crystal & symmetry & theory & Debye temperature ΘD from the average sound velocity [K] \\
\hline
In2GaAlAs4 & Pmm2 & r2SCAN+D4 & 301.3 \\